Calculated properties

Formula & Space group & lab value & Theory & Result \\
\hline
orthorhombic Cr2MoO5(OH) & No. 31 & - & r²SCAN+U & calculated direct gap Eg^dir 1.35 eV \\
orthorhombic TeSeO4 & No. 46 & - & HSE06 hybrid DFT & calculated direct gap Eg^dir 4.31 eV \\
monoclinic BiAl(BO3)2 & No. 5 & - & HSE06 hybrid DFT & calculated direct gap Eg^dir 5.94 eV; crystal density 4.09 g/cm3; energy relative to the most stable decomposition products 2 meV atom⁻¹ \\
PON & C2/m & - & HSE06 hybrid DFT & calculated direct gap Eg^dir 6.94 eV \\
orthorhombic cesium barium antimonide (CsBaSb) & No. 62 & - & HSE06 hybrid DFT & calculated direct gap Eg^dir 1.89 eV \\
α-GaGeTe & - & density 5.3 g/cm³ (rhombohedral, directly measured, below X-ray density) & r²SCANh & calculated direct gap Eg^dir 1.03 eV; calculated Eg^SOC 0.95 eV; crystal density 5.24 g/cm3; energy relative to the most stable decomposition products -2 meV atom⁻¹ \\
CrBO3 & R-3c & - & r²SCAN+U & calculated direct gap Eg^dir 2.77 eV \\
rhombohedral LuBiO2Cl2 & No. 160 & - & HSE06 hybrid DFT & calculated direct gap Eg^dir 4.49 eV \\